First-principles data

Compound; System; Method; Remark; Passivation reaction energy (negative if exothermic) exchanging atoms with H2 molecules and N2 molecules (Fermi level at mid-gap of Si) [eV]; Passivation reaction energy (negative if exothermic) from NH3 (Fermi level at mid-gap of Si) [eV]
regular Si-Si bond with added H and NH2 near the interface of nitrided SiO2 on Si(001); 1.2 Å deep in Si, measured from interface 1; HISS; "one site in one model; a lower structure may be missing; not checked against measurements"; -1.10; 0.12